Q: What does r2SCAN+SOC give for the (010) surface of Pd4AuIn intermetallic in C2/m (3.9 Å film)?
A: The density of electronic states g(E) within roughly 0.2 eV on either side of the Fermi level is 0.685 states/eV per atom.

Task: estimate the rev-vdW-DF2 result for a Zn-on-Ti substitution in NiAs-type titanium(II) selenide in P63/mmc (1 in 18) (remark: doubtful: it includes the strain energy of another functional's geometry).
Answer: substitution energy 2.35 eV

Task: estimate the PET-OMat-S (machine-learned potential) result for a neutral Cr vacancy in W2CrSe4Te2 in P3m1 (36-atom cell, from the pure elements) (remark: doubtful: it includes the strain energy of another functional's geometry).
Answer: defect formation enthalpy ΔHf 1.45 eV

Task: estimate the OFR2 result for the (100) surface of BaAu4As2 (barium gold arsenide) in C2/m (12.0 Å film).
Answer: computed band gap 0.00 eV

Task: estimate the AM05 result for NiSO in P4/nmm.
Answer: density of electronic states g(E) within roughly 0.4 eV on either side of the Fermi level 0.845 states/eV per atom

Task: estimate the HSE06 result for the (110) VW2Ge3Si3 surface in I4mm (6.8 Å film).
Answer: computed band gap 0.00 eV

Q: What does HSE06 give for an As-on-N substitution (site 1 of 3) in Mg2LaTaN4 (magnesium lanthanum tantalum nitride) in Pmn21 (1 in 16)?
A: The substitution energy is 1.41 eV.

Q: What does HSE12s give for RbAlSe2 (rubidium aluminum selenide) in C2/c?
A: The computed band gap is 3.63 eV.